Relaxed structures from a DFT study of the reaction O-SiMe3* + [AlMe2(OiPr)]2 → O-Al2Me3(OiPr)2* + SiMe4 (inhibitor's displacement; following O-H* + SiMe3(NMe2) → O-SiMe3* + HNMe2; the grafted Si is bonded to one O of the surface) on hydroxylated α-Al2O3(0001), with 15.3 bridging OH per nm²

They can include metastable forms and reference structures, such as a clean host or a free molecule. Learned potentials proposed many of the starting structures, and made any amorphous part.

A slab (Al49C3H29O84Si), relaxed in r2SCAN+rVV10 with the first 35 atoms held:
166
Lattice="12.5758 0 0 -6.2879 10.891 0 0 0 30" pbc="T T F"
Al 0.001 0 6
Al 8.085 1.556 6
Al 3.594 3.112 6
Al -0.897 4.668 6
Al 7.187 6.224 6
Al 2.696 7.78 6
Al -1.796 9.335 6
O 11.002 0.59 6.137
O 1.299 1.069 6.137
O 3.871 1.453 6.137
O 6.511 2.146 6.137
O 9.383 2.625 6.137
O -0.621 3.009 6.137
O 2.019 3.702 6.137
O 4.892 4.181 6.137
O 7.464 4.565 6.137
O -2.472 5.258 6.137
O 0.401 5.737 6.137
O 2.972 6.121 6.137
O 5.612 6.814 6.137
O -4.091 7.293 6.137
O -1.519 7.677 6.137
O 1.121 8.369 6.137
O 3.994 8.848 6.137
O 6.565 9.233 6.137
O -3.37 9.925 6.137
O -0.498 10.404 6.137
O 2.074 10.788 6.137
Al 5.39 1.038 7.002
Al 0.899 2.594 7.002
Al 8.984 4.149 7.002
Al 4.492 5.705 7.002
Al 0.001 7.261 7.002
Al -4.49 8.817 7.002
Al 3.594 10.373 7.002
Al 2.696 0.519 7.279
Al 10.78 2.075 7.28
Al 6.289 3.631 7.28
Al 1.798 5.188 7.283
Al -2.694 6.742 7.281
Al 5.39 8.298 7.282
Al 0.9 9.854 7.28
O 4.276 0.065 8.277
O 6.79 0.56 8.276
O 9.598 0.933 8.278
O -0.215 1.622 8.278
O 2.298 2.115 8.276
O 5.106 2.489 8.278
O 7.869 3.177 8.28
O 10.381 3.672 8.276
O 0.617 4.048 8.28
O 3.376 4.736 8.285
O 5.89 5.225 8.274
O 8.7 5.6 8.279
O -1.111 6.287 8.283
O 1.401 6.784 8.285
O 4.202 7.153 8.289
O 6.971 7.845 8.277
O -3.091 8.338 8.275
O -0.28 8.711 8.28
O 2.475 9.401 8.283
O 4.992 9.894 8.277
O -4.774 10.269 8.277
Al 0.002 0.001 9.149
Al 8.087 1.555 9.15
Al 3.594 3.111 9.148
Al -0.896 4.664 9.149
Al 7.185 6.221 9.148
Al -1.792 9.334 9.144
Al 2.693 7.783 9.166
Al 5.391 1.038 9.608
Al 0.899 2.596 9.611
Al 8.982 4.151 9.61
Al 4.483 5.706 9.617
Al 0.001 7.259 9.615
Al -4.492 8.818 9.607
Al 3.591 10.372 9.611
O -0.627 3.235 10.45
O 8.362 0.121 10.464
O 11.187 0.479 10.465
O 1.113 0.966 10.465
O 3.873 1.672 10.461
O 6.698 2.033 10.467
O 9.198 2.522 10.465
O 2.213 3.585 10.462
O 4.711 4.075 10.464
O 7.465 4.788 10.463
O -2.285 5.148 10.466
O 0.225 5.643 10.488
O 2.95 6.338 10.5
O 5.805 6.699 10.452
O 8.3 7.188 10.461
O -1.524 7.898 10.457
O 1.304 8.246 10.49
O 3.8 8.741 10.461
O 6.566 9.459 10.456
O -3.186 9.815 10.461
O -0.681 10.3 10.457
Al 2.695 0.516 11.383
Al 10.783 2.077 11.381
Al 6.295 3.63 11.384
Al 1.808 5.168 11.418
Al -2.698 6.742 11.381
Al 5.394 8.302 11.368
Al 0.904 9.852 11.385
Al 12.553 0.021 11.722
Al 8.066 1.576 11.722
Al 3.583 3.119 11.714
Al -0.917 4.694 11.717
Al 7.164 6.246 11.718
Al -1.82 9.357 11.707
Al 2.674 7.781 11.759
O 0.631 4.202 12.516
O 4.258 7.318 12.504
O -0.279 8.88 12.545
O 6.942 0.44 12.61
H 4.826 0.597 12.644
O 9.609 1.105 12.566
O -0.419 1.547 12.622
O 2.453 1.997 12.612
H 0.339 2.154 12.629
O 5.123 2.648 12.564
O 7.667 3.098 12.627
O -2.035 3.562 12.611
H 8.422 3.711 12.647
O 3.182 4.63 12.625
O 6.046 5.111 12.615
H 3.923 5.257 12.645
O 8.706 5.769 12.565
O -1.319 6.217 12.628
H -0.597 6.867 12.615
O 6.769 7.77 12.618
O -2.945 8.227 12.6
H 7.525 8.382 12.642
O 2.283 9.322 12.634
O 5.138 9.782 12.6
H 3.044 9.927 12.648
O -4.767 10.436 12.563
O -2.216 10.874 12.623
O 1.627 6.682 12.819
H 7.336 0.158 13.439
H 2.858 1.7 13.431
H -1.637 3.266 13.433
H 0.829 4.325 13.442
H 6.463 4.815 13.428
H 4.486 7.43 13.423
H -2.565 7.952 13.437
H -0.159 9.166 13.45
H 5.513 9.477 13.429
H 9.776 1.362 13.472
H 5.285 2.912 13.469
H 8.87 6.032 13.47
H -4.602 10.686 13.471
Si 1.654 6.673 14.468
H 4.086 6.221 14.957
H -0.488 7.88 14.999
H 0.913 8.995 15.027
H 1.643 4.201 15.062
H -0.017 4.873 15.083
H 3.713 7.965 15.097
C 1.038 5.085 15.282
C 3.335 6.952 15.265
C 0.567 7.985 15.262
H 3.207 6.846 16.347
H 0.64 7.869 16.347
H 1.12 5.253 16.36

A slab (Al51C13H55O86Si), relaxed in r2SCAN+rVV10 with the first 35 atoms held:
206
Lattice="12.5758 0 0 -6.2879 10.891 0 0 0 30" pbc="T T F"
Al 0.001 0 6
Al 8.085 1.556 6
Al 3.594 3.112 6
Al -0.897 4.668 6
Al 7.187 6.224 6
Al 2.696 7.78 6
Al -1.796 9.335 6
O 11.002 0.59 6.137
O 1.299 1.069 6.137
O 3.871 1.453 6.137
O 6.511 2.146 6.137
O 9.383 2.625 6.137
O -0.621 3.009 6.137
O 2.019 3.702 6.137
O 4.892 4.181 6.137
O 7.464 4.565 6.137
O -2.472 5.258 6.137
O 0.401 5.737 6.137
O 2.972 6.121 6.137
O 5.612 6.814 6.137
O -4.091 7.293 6.137
O -1.519 7.677 6.137
O 1.121 8.369 6.137
O 3.994 8.848 6.137
O 6.565 9.233 6.137
O -3.37 9.925 6.137
O -0.498 10.404 6.137
O 2.074 10.788 6.137
Al 5.39 1.038 7.002
Al 0.899 2.594 7.002
Al 8.984 4.149 7.002
Al 4.492 5.705 7.002
Al 0.001 7.261 7.002
Al -4.49 8.817 7.002
Al 3.594 10.373 7.002
Al 2.696 0.519 7.279
Al 10.78 2.075 7.279
Al 6.289 3.632 7.28
Al 1.798 5.189 7.283
Al -2.694 6.742 7.281
Al 5.39 8.298 7.283
Al 0.899 9.854 7.281
O 4.276 0.065 8.277
O 6.79 0.56 8.276
O 9.599 0.933 8.278
O -0.215 1.621 8.278
O 2.298 2.115 8.275
O 5.107 2.488 8.278
O 7.869 3.177 8.279
O 10.382 3.672 8.274
O 0.617 4.047 8.279
O 3.375 4.737 8.285
O 5.889 5.226 8.273
O 8.7 5.6 8.279
O -1.111 6.287 8.283
O 1.401 6.784 8.286
O 4.202 7.153 8.29
O 6.97 7.845 8.277
O -3.091 8.338 8.276
O -0.279 8.711 8.281
O 2.476 9.401 8.284
O 4.992 9.894 8.277
O -4.773 10.268 8.277
Al 0.003 0 9.148
Al 8.087 1.556 9.147
Al 3.595 3.111 9.149
Al -0.897 4.664 9.147
Al 7.183 6.221 9.149
Al -1.793 9.334 9.147
Al 2.692 7.784 9.167
Al 5.39 1.038 9.609
Al 0.901 2.595 9.609
Al 8.979 4.153 9.609
Al 4.483 5.706 9.619
Al 0.001 7.26 9.617
Al -4.491 8.815 9.608
Al 3.592 10.372 9.61
O -0.624 3.234 10.449
O 8.363 0.122 10.463
O 11.189 0.477 10.464
O 1.114 0.965 10.465
O 3.87 1.671 10.459
O 6.699 2.034 10.467
O 9.201 2.524 10.461
O 2.212 3.583 10.461
O 4.708 4.074 10.462
O 7.46 4.785 10.461
O -2.282 5.145 10.464
O 0.228 5.643 10.486
O 2.95 6.34 10.502
O 5.803 6.7 10.453
O 8.298 7.186 10.459
O -1.524 7.898 10.459
O 1.305 8.248 10.493
O 3.801 8.743 10.464
O 6.566 9.458 10.458
O -3.186 9.813 10.463
O -0.682 10.301 10.459
Al 2.698 0.515 11.384
Al 10.787 2.078 11.37
Al 6.288 3.628 11.391
Al 1.81 5.167 11.414
Al -2.701 6.74 11.384
Al 5.395 8.3 11.368
Al 0.903 9.856 11.385
Al 12.557 0.018 11.721
Al 8.068 1.579 11.716
Al 3.583 3.118 11.716
Al -0.914 4.695 11.714
Al 7.165 6.241 11.721
Al -1.821 9.353 11.713
Al 2.673 7.784 11.761
O 0.634 4.202 12.515
O 8.71 5.761 12.549
O 4.256 7.325 12.51
O -0.276 8.885 12.548
O 6.949 0.447 12.614
H 4.823 0.601 12.646
O 9.617 1.103 12.553
O -0.414 1.546 12.621
O 2.452 1.996 12.613
H 0.349 2.15 12.623
O 5.12 2.651 12.56
O 7.677 3.103 12.624
O -2.023 3.559 12.621
H 8.415 3.737 12.627
O 3.178 4.631 12.624
O 6.034 5.115 12.606
H 3.925 5.252 12.643
O -1.316 6.216 12.623
H -0.598 6.87 12.615
O 6.771 7.767 12.622
O -2.95 8.223 12.598
H 7.534 8.37 12.643
O 2.287 9.328 12.636
O 5.145 9.782 12.611
H 3.051 9.93 12.639
O -4.765 10.435 12.564
O -2.215 10.874 12.625
O 1.625 6.691 12.824
H 7.35 0.157 13.437
H 9.787 1.394 13.446
H 2.86 1.706 13.433
H -1.587 3.252 13.42
H 0.841 4.324 13.439
H 4.482 7.438 13.43
H 5.548 9.459 13.421
H 5.264 2.886 13.48
H 6.375 4.835 13.458
H 8.887 5.977 13.466
H -2.622 7.939 13.455
H -0.164 9.175 13.453
H -4.592 10.685 13.471
Si 1.642 6.689 14.471
H 8.995 2.644 14.84
H 6.584 3.2 14.867
H 4.059 6.147 14.936
H -0.11 4.967 15.01
H -2.456 5.53 14.95
H -0.451 7.963 15.032
H 0.977 9.044 14.993
H 9.067 0.134 15.139
H 11.242 1.547 15.072
H 1.521 4.227 15.117
H 3.742 7.894 15.155
C 0.936 5.138 15.281
C 3.331 6.887 15.278
C 0.613 8.05 15.263
H 8.487 6.112 15.354
H 5.245 2.348 15.644
C 5.911 3.213 15.735
H 5.286 4.11 15.668
H 7.586 0.855 15.784
C 9.299 2.183 15.791
H -1.332 3.138 15.834
C -3.086 5.918 15.758
C 8.673 0.805 15.907
C 10.811 2.135 15.889
H -2.664 6.888 16.042
H 0.712 7.956 16.349
H 0.95 5.325 16.359
H 3.194 6.737 16.354
H 11.115 1.688 16.838
O 8.783 3.022 16.846
H 8.893 0.371 16.885
Al 9.33 4.727 17.312
Al 7.011 3.141 17.362
H 5.482 6.327 17.361
O 7.594 4.79 17.948
H 7.715 7.467 17.854
H -0.963 4.211 18.346
H 4.961 4.952 18.348
C 5.502 5.901 18.366
H 6.274 0.984 18.55
C -1.869 4.714 18.701
C 6.933 5.714 18.83
C 6.512 2.003 18.87
C 7.701 7.02 18.851
H -1.561 5.72 19.002
H 4.97 6.575 19.04
H -3.846 6.865 19.182
H 5.621 2.374 19.389
H 7.231 7.725 19.538
H 7.306 1.93 19.619
H -2.186 4.187 19.606
H 6.941 5.267 19.832

A slab (Al51C13H55O86Si), relaxed in r2SCAN+rVV10 with the first 35 atoms held:
206
Lattice="12.5758 0 0 -6.2879 10.891 0 0 0 30" pbc="T T F"
Al 0.001 0 6
Al 8.085 1.556 6
Al 3.594 3.112 6
Al -0.897 4.668 6
Al 7.187 6.224 6
Al 2.696 7.78 6
Al -1.796 9.335 6
O 11.002 0.59 6.137
O 1.299 1.069 6.137
O 3.871 1.453 6.137
O 6.511 2.146 6.137
O 9.383 2.625 6.137
O -0.621 3.009 6.137
O 2.019 3.702 6.137
O 4.892 4.181 6.137
O 7.464 4.565 6.137
O -2.472 5.258 6.137
O 0.401 5.737 6.137
O 2.972 6.121 6.137
O 5.612 6.814 6.137
O -4.091 7.293 6.137
O -1.519 7.677 6.137
O 1.121 8.369 6.137
O 3.994 8.848 6.137
O 6.565 9.233 6.137
O -3.37 9.925 6.137
O -0.498 10.404 6.137
O 2.074 10.788 6.137
Al 5.39 1.038 7.002
Al 0.899 2.594 7.002
Al 8.984 4.149 7.002
Al 4.492 5.705 7.002
Al 0.001 7.261 7.002
Al -4.49 8.817 7.002
Al 3.594 10.373 7.002
Al 2.695 0.519 7.278
Al 10.78 2.075 7.28
Al 6.289 3.632 7.28
Al 1.798 5.189 7.283
Al -2.694 6.742 7.281
Al 5.39 8.298 7.282
Al 0.9 9.854 7.28
O 4.277 0.065 8.278
O 6.79 0.561 8.278
O 9.597 0.933 8.277
O -0.215 1.623 8.275
O 2.299 2.115 8.275
O 5.107 2.489 8.278
O 7.868 3.177 8.281
O 10.381 3.672 8.276
O 0.616 4.048 8.279
O 3.377 4.737 8.285
O 5.89 5.226 8.275
O 8.7 5.6 8.279
O -1.111 6.287 8.283
O 1.401 6.784 8.285
O 4.202 7.152 8.289
O 6.97 7.845 8.277
O -3.091 8.338 8.275
O -0.28 8.711 8.28
O 2.475 9.401 8.283
O 4.991 9.894 8.275
O -4.774 10.268 8.275
Al 0.001 0.001 9.145
Al 3.595 3.111 9.146
Al -0.897 4.664 9.149
Al -1.793 9.333 9.144
Al 8.089 1.556 9.151
Al 7.185 6.222 9.151
Al 2.694 7.783 9.166
Al 5.392 1.037 9.608
Al 0.898 2.596 9.609
Al 8.981 4.153 9.611
Al 4.485 5.707 9.619
Al 0.001 7.259 9.615
Al -4.494 8.817 9.608
Al 3.591 10.371 9.611
O -0.628 3.235 10.449
O 8.362 0.122 10.464
O 11.186 0.485 10.456
O 1.111 0.966 10.46
O 3.874 1.672 10.461
O 6.695 2.033 10.472
O 9.196 2.523 10.466
O 2.213 3.584 10.458
O 4.712 4.075 10.466
O 7.465 4.788 10.465
O -2.285 5.149 10.466
O 0.227 5.643 10.486
O 2.952 6.335 10.502
O 5.803 6.699 10.458
O 8.298 7.188 10.46
O -1.522 7.9 10.458
O 1.304 8.244 10.492
O 3.8 8.737 10.457
O 6.563 9.459 10.454
O -3.187 9.817 10.46
O -0.678 10.3 10.459
Al 2.692 0.513 11.379
Al 10.782 2.079 11.381
Al 6.296 3.632 11.385
Al 1.808 5.166 11.414
Al -2.7 6.744 11.389
Al 5.394 8.303 11.378
Al 0.908 9.851 11.384
Al 12.547 0.019 11.712
Al 8.065 1.577 11.724
Al 3.583 3.115 11.708
Al -0.918 4.697 11.716
Al 7.167 6.25 11.724
Al -1.814 9.355 11.706
Al 2.676 7.778 11.758
O 0.631 4.198 12.513
O 4.256 7.32 12.516
O 6.948 0.438 12.619
H 4.829 0.606 12.631
O 9.609 1.111 12.567
O -0.418 1.544 12.623
O 2.443 1.995 12.597
H 0.339 2.154 12.622
O 5.118 2.649 12.577
O 7.666 3.1 12.63
O -2.035 3.564 12.609
H 8.421 3.714 12.65
O 3.18 4.621 12.627
O 6.05 5.11 12.624
H 3.918 5.253 12.645
O 8.708 5.776 12.572
O -1.317 6.22 12.625
H -0.599 6.875 12.62
O 6.766 7.773 12.622
O -2.951 8.238 12.584
H 7.515 8.393 12.647
O -0.275 8.881 12.555
O 2.291 9.326 12.624
O 5.116 9.79 12.57
H 3.061 9.922 12.627
O -4.776 10.438 12.564
O -2.209 10.879 12.614
O 1.634 6.673 12.817
H 7.366 0.145 13.432
H 2.832 1.702 13.423
H -1.646 3.275 13.438
H 0.823 4.327 13.439
H 6.489 4.818 13.428
H 4.491 7.445 13.433
H 9.779 1.361 13.474
H 5.267 2.976 13.464
H 8.879 6.027 13.483
H -2.645 7.967 13.452
H -0.153 9.178 13.456
H 5.403 9.57 13.461
H -4.68 10.71 13.477
Si 1.688 6.631 14.465
H 4.082 5.906 14.838
H -3.071 10.686 14.801
H 1.218 9.037 14.908
H -0.221 5.054 14.969
H -4.051 7.499 15.038
H 12.4 0.016 15.071
H -0.266 8.05 15.101
H 6.418 9.16 15.15
H 1.341 4.197 15.155
H -2.342 7.007 15.193
H 3.866 7.634 15.226
H 5.402 0.755 15.275
H 3.363 2.281 15.318
C 0.825 5.156 15.27
C 3.396 6.645 15.256
C 0.814 8.086 15.264
H 1.777 1.615 15.715
C -3.273 7.181 15.744
C 6.102 10.034 15.735
C 3.41 0.176 15.81
C 4.906 0.149 16.038
C 2.841 1.574 15.968
H 5.054 9.881 16.015
H -0.988 10.025 15.959
H -3.575 6.196 16.122
H 0.825 5.37 16.343
H 3.26 6.408 16.316
H 0.975 8.038 16.345
O -3.534 10.189 16.751
H 5.157 0.539 17.027
H 2.965 1.917 16.999
H 6.42 6.496 17.064
Al -3.141 8.45 17.244
Al -5.298 10.242 17.297
H 5.28 7.797 17.419
C 5.93 7.047 17.871
O -4.814 8.613 18.013
H -0.726 8.671 18.09
H 0.42 1.661 18.278
H 5.306 6.352 18.438
C -1.671 8.336 18.527
C 0.586 0.66 18.69
H 8.381 6.066 18.692
C 6.963 7.69 18.775
H -1.503 7.314 18.881
H 12.251 0.405 19.242
H 1.391 0.743 19.426
C 7.867 6.673 19.443
H -1.849 8.959 19.41
H 6.458 8.281 19.548
H 7.279 6.001 20.069
H -3.961 7.163 20.067

A slab (Al51C13H55O86Si), relaxed in r2SCAN+rVV10 with the first 35 atoms held:
206
Lattice="12.5758 0 0 -6.2879 10.891 0 0 0 30" pbc="T T F"
Al 0.001 0 6
Al 8.085 1.556 6
Al 3.594 3.112 6
Al -0.897 4.668 6
Al 7.187 6.224 6
Al 2.696 7.78 6
Al -1.796 9.335 6
O 11.002 0.59 6.137
O 1.299 1.069 6.137
O 3.871 1.453 6.137
O 6.511 2.146 6.137
O 9.383 2.625 6.137
O -0.621 3.009 6.137
O 2.019 3.702 6.137
O 4.892 4.181 6.137
O 7.464 4.565 6.137
O -2.472 5.258 6.137
O 0.401 5.737 6.137
O 2.972 6.121 6.137
O 5.612 6.814 6.137
O -4.091 7.293 6.137
O -1.519 7.677 6.137
O 1.121 8.369 6.137
O 3.994 8.848 6.137
O 6.565 9.233 6.137
O -3.37 9.925 6.137
O -0.498 10.404 6.137
O 2.074 10.788 6.137
Al 5.39 1.038 7.002
Al 0.899 2.594 7.002
Al 8.984 4.149 7.002
Al 4.492 5.705 7.002
Al 0.001 7.261 7.002
Al -4.49 8.817 7.002
Al 3.594 10.373 7.002
Al 2.696 0.519 7.279
Al 10.78 2.075 7.28
Al 6.289 3.632 7.281
Al 1.798 5.188 7.283
Al -2.694 6.742 7.281
Al 5.39 8.298 7.283
Al 0.899 9.855 7.28
O 4.278 0.065 8.274
O 6.791 0.56 8.277
O 9.598 0.933 8.279
O -0.216 1.622 8.28
O 2.297 2.115 8.275
O 5.106 2.489 8.277
O 7.869 3.178 8.28
O 10.382 3.672 8.276
O 0.616 4.047 8.28
O 3.375 4.736 8.285
O 5.89 5.225 8.274
O 8.7 5.6 8.279
O -1.111 6.286 8.283
O 1.401 6.784 8.286
O 4.201 7.152 8.289
O 6.97 7.845 8.277
O -3.091 8.337 8.274
O -0.279 8.711 8.279
O 2.475 9.401 8.283
O 4.991 9.895 8.278
O -4.774 10.269 8.275
Al 0.003 0 9.148
Al 8.087 1.556 9.15
Al 3.594 3.11 9.148
Al -0.897 4.664 9.15
Al 7.184 6.22 9.15
Al -1.793 9.334 9.142
Al 2.692 7.784 9.166
Al 5.391 1.038 9.608
Al 0.898 2.596 9.611
Al 8.98 4.153 9.611
Al 4.482 5.705 9.618
Al 0.001 7.26 9.616
Al -4.49 8.815 9.606
Al 3.591 10.373 9.611
O 8.364 0.123 10.467
O 11.185 0.48 10.47
O 1.111 0.965 10.467
O 3.869 1.669 10.457
O 6.699 2.034 10.465
O 9.199 2.524 10.466
O -0.626 3.235 10.454
O 2.21 3.583 10.462
O 4.708 4.074 10.462
O 7.463 4.787 10.466
O -2.285 5.147 10.468
O 0.227 5.644 10.489
O 2.949 6.338 10.502
O 5.802 6.699 10.453
O 8.296 7.184 10.459
O -1.523 7.898 10.455
O 1.304 8.247 10.492
O 3.8 8.74 10.457
O 6.568 9.459 10.455
O -3.183 9.819 10.451
O -0.679 10.301 10.457
Al 2.697 0.512 11.381
Al 10.782 2.079 11.382
Al 6.29 3.629 11.39
Al 1.809 5.167 11.416
Al -2.7 6.741 11.388
Al 5.393 8.301 11.361
Al 0.905 9.853 11.386
Al 12.555 0.02 11.722
Al 8.063 1.579 11.72
Al 3.581 3.114 11.713
Al -0.916 4.699 11.718
Al 7.162 6.245 11.723
Al -1.817 9.352 11.7
Al 2.675 7.783 11.759
O 5.124 2.647 12.547
O 0.632 4.204 12.523
O 4.258 7.325 12.506
O -0.279 8.88 12.55
O 6.942 0.442 12.612
H 4.824 0.594 12.64
O 9.604 1.116 12.583
O -0.415 1.549 12.626
O 2.451 1.989 12.61
H 0.344 2.158 12.614
O 7.667 3.1 12.628
O -2.028 3.562 12.619
H 8.414 3.722 12.648
O 3.176 4.625 12.626
O 6.036 5.115 12.614
H 3.925 5.244 12.648
O 8.703 5.768 12.57
O -1.324 6.216 12.631
H -0.616 6.88 12.632
O 6.77 7.776 12.619
O -2.961 8.23 12.557
H 7.53 8.384 12.62
O 2.289 9.328 12.63
O 5.135 9.781 12.588
H 3.052 9.931 12.643
O -4.766 10.432 12.564
O -2.215 10.866 12.624
O 1.631 6.691 12.828
H 7.349 0.158 13.434
H 2.858 1.714 13.437
H -1.605 3.269 13.43
H 0.828 4.355 13.445
H 6.425 4.812 13.439
H 4.489 7.418 13.427
H 5.513 9.454 13.406
H 9.727 1.457 13.469
H 5.253 2.84 13.477
H 8.883 6.023 13.475
H -2.723 8.042 13.467
H -0.172 9.176 13.453
H -4.565 10.66 13.472
Si 1.667 6.693 14.475
H 4.067 6.032 14.884
H 1.119 9.083 14.949
H 0.666 1.355 14.958
H 4.386 1.51 15.007
H 3.524 3.062 15.005
H -0.177 5.047 14.999
H -2.787 9.482 14.961
H 1.423 4.251 15.147
H -0.35 8.068 15.098
H -4.16 8.382 15.1
H 5.001 10.788 15.093
H 3.823 7.776 15.189
H 6.457 9.798 15.243
C 0.87 5.186 15.285
C 3.372 6.781 15.269
C 0.728 8.116 15.273
C 4.06 2.346 15.639
C -3.337 8.84 15.661
C 5.86 10.574 15.732
C 0.382 0.948 15.937
H 4.964 2.866 15.977
H -2.669 8.026 15.963
H 11.262 2.245 16.163
H 3.248 6.588 16.34
H 0.881 5.387 16.361
H 0.878 8.048 16.356
O 1.602 0.63 16.644
C -0.403 1.989 16.709
H 5.505 10.184 16.689
H 0.174 2.903 16.85
H -0.843 10.467 16.922
Al 2.998 1.722 17.167
Al -3.989 9.894 17.185
H -0.684 1.599 17.69
O 3.655 0.108 17.791
C -1.246 10.623 17.932
H 5.732 1.782 18.04
H 2.064 3.885 18.215
H -1.689 8.519 18.2
H 6.719 8.47 18.248
C 5.793 0.856 18.615
C 2.532 2.971 18.596
C -5.012 9.057 18.623
H 6.849 0.596 18.714
C -1.162 9.327 18.712
H -0.12 9.023 18.825
H 3.422 3.292 19.147
H -4.395 8.366 19.207
H 1.844 2.537 19.328
H -5.415 9.791 19.327
H 5.383 1.035 19.611
H -1.598 9.455 19.705

A slab (Al51C13H55O86Si), relaxed in r2SCAN+rVV10 with the first 35 atoms held:
206
Lattice="12.5758 0 0 -6.2879 10.891 0 0 0 30" pbc="T T F"
Al 0.001 0 6
Al 8.085 1.556 6
Al 3.594 3.112 6
Al -0.897 4.668 6
Al 7.187 6.224 6
Al 2.696 7.78 6
Al -1.796 9.335 6
O 11.002 0.59 6.137
O 1.299 1.069 6.137
O 3.871 1.453 6.137
O 6.511 2.146 6.137
O 9.383 2.625 6.137
O -0.621 3.009 6.137
O 2.019 3.702 6.137
O 4.892 4.181 6.137
O 7.464 4.565 6.137
O -2.472 5.258 6.137
O 0.401 5.737 6.137
O 2.972 6.121 6.137
O 5.612 6.814 6.137
O -4.091 7.293 6.137
O -1.519 7.677 6.137
O 1.121 8.369 6.137
O 3.994 8.848 6.137
O 6.565 9.233 6.137
O -3.37 9.925 6.137
O -0.498 10.404 6.137
O 2.074 10.788 6.137
Al 5.39 1.038 7.002
Al 0.899 2.594 7.002
Al 8.984 4.149 7.002
Al 4.492 5.705 7.002
Al 0.001 7.261 7.002
Al -4.49 8.817 7.002
Al 3.594 10.373 7.002
Al 2.696 0.519 7.279
Al 10.78 2.075 7.279
Al 6.289 3.632 7.28
Al 1.797 5.189 7.283
Al -2.694 6.742 7.28
Al 5.39 8.298 7.283
Al 0.899 9.854 7.281
O 4.276 0.064 8.277
O 6.79 0.56 8.276
O 9.598 0.932 8.279
O -0.215 1.622 8.279
O 2.298 2.115 8.275
O 5.107 2.488 8.277
O 7.869 3.177 8.279
O 10.382 3.671 8.275
O 0.616 4.048 8.28
O 3.375 4.737 8.285
O 5.89 5.226 8.272
O 8.7 5.6 8.277
O -1.111 6.287 8.283
O 1.4 6.784 8.286
O 4.201 7.154 8.29
O 6.97 7.846 8.277
O -3.091 8.339 8.275
O -0.28 8.711 8.281
O 2.475 9.401 8.284
O 4.992 9.894 8.278
O -4.774 10.269 8.278
Al 0.003 0 9.149
Al 8.086 1.555 9.148
Al 3.595 3.111 9.148
Al -0.897 4.664 9.149
Al 7.184 6.22 9.147
Al -1.793 9.334 9.147
Al 2.692 7.784 9.167
Al 5.389 1.037 9.609
Al 0.901 2.596 9.611
Al 8.981 4.152 9.608
Al 4.482 5.707 9.617
Al 0.001 7.26 9.617
Al -4.492 8.816 9.607
Al 3.592 10.372 9.611
O 8.362 0.12 10.464
O 11.189 0.477 10.465
O 1.113 0.966 10.467
O 3.869 1.671 10.457
O 6.699 2.031 10.466
O 9.199 2.522 10.463
O -0.624 3.235 10.452
O 2.211 3.585 10.463
O 4.71 4.075 10.458
O 7.461 4.784 10.458
O -2.282 5.145 10.463
O 0.228 5.643 10.491
O 2.949 6.34 10.501
O 5.803 6.698 10.452
O 8.297 7.186 10.456
O -1.525 7.898 10.46
O 1.305 8.248 10.493
O 3.801 8.743 10.464
O 6.566 9.458 10.458
O -3.186 9.814 10.462
O -0.682 10.301 10.459
Al 2.697 0.516 11.386
Al 10.786 2.078 11.372
Al 6.289 3.628 11.384
Al 1.81 5.168 11.42
Al -2.702 6.739 11.383
Al 5.396 8.299 11.367
Al 0.902 9.854 11.385
Al 12.555 0.018 11.723
Al 8.067 1.577 11.718
Al 3.584 3.118 11.712
Al -0.917 4.696 11.717
Al 7.165 6.241 11.717
Al -1.822 9.353 11.712
Al 2.675 7.782 11.76
O 5.124 2.649 12.549
O 0.63 4.209 12.527
O 8.709 5.762 12.545
O 4.26 7.317 12.504
O -0.276 8.883 12.546
O 6.951 0.443 12.619
H 4.822 0.601 12.647
O 9.617 1.099 12.552
O -0.419 1.546 12.626
O 2.455 1.998 12.615
H 0.343 2.15 12.632
O 7.675 3.103 12.624
O -2.032 3.559 12.614
H 8.42 3.731 12.621
O 3.186 4.632 12.618
O 6.046 5.109 12.616
H 3.931 5.255 12.644
O -1.321 6.215 12.627
H -0.603 6.869 12.617
O 6.772 7.767 12.619
O -2.954 8.225 12.594
H 7.534 8.37 12.641
O 2.284 9.324 12.64
O 5.144 9.78 12.612
H 3.048 9.927 12.643
O -4.766 10.437 12.566
O -2.215 10.873 12.625
O 1.632 6.689 12.827
H 7.364 0.141 13.432
H 2.862 1.716 13.439
H -1.615 3.26 13.426
H 6.457 4.802 13.429
H 4.49 7.434 13.423
H 5.549 9.458 13.421
H 9.807 1.364 13.45
H 5.248 2.898 13.467
H 0.831 4.335 13.453
H 8.874 5.993 13.461
H -2.643 7.954 13.46
H -0.165 9.161 13.454
H -4.594 10.689 13.473
Si 1.65 6.699 14.474
H 8.695 2.59 14.74
H -0.634 7.665 14.9
H 1.951 4.233 14.965
H 3.577 8.235 14.962
H -2.719 5.686 15.099
H 4.089 6.524 15.095
H 0.639 8.898 15.142
H 9.005 0.141 15.193
H 11.042 1.758 15.173
H 5.438 2.088 15.234
H 5.359 3.863 15.232
H 0.243 4.722 15.206
H 8.162 6.221 15.245
C 1.288 5.038 15.295
C 3.273 7.231 15.27
C 0.38 7.842 15.262
C 9 2.234 15.732
H 7.447 0.725 15.788
H -1.757 3.406 15.771
C -3.486 6.039 15.8
C 8.529 0.803 15.923
C 10.501 2.367 15.904
C 5.293 2.971 15.866
H 4.262 2.925 16.233
H -3.142 7.013 16.168
H 0.378 7.644 16.338
H 1.467 5.18 16.365
H 3.106 7.267 16.351
O 8.342 3.082 16.697
H 8.78 0.446 16.924
H 10.801 2.045 16.904
Al 6.606 3.012 17.323
Al 8.8 4.776 17.276
H 6.354 7.25 17.271
H 4.499 5.51 17.585
O 7.041 4.73 17.842
C 6.671 7.063 18.3
H -1.489 4.643 18.434
H 7.744 7.252 18.372
H 6.357 0.747 18.506
C 4.847 5.359 18.608
C 6.334 5.642 18.702
C 6.413 1.789 18.838
C -2.523 4.763 18.776
H 4.619 4.334 18.91
H 6.163 7.772 18.955
H -2.546 5.697 19.347
H 4.293 6.03 19.266
H 5.506 1.97 19.423
H 7.257 1.856 19.531
H 9.855 3.952 19.484
H 6.679 5.458 19.727
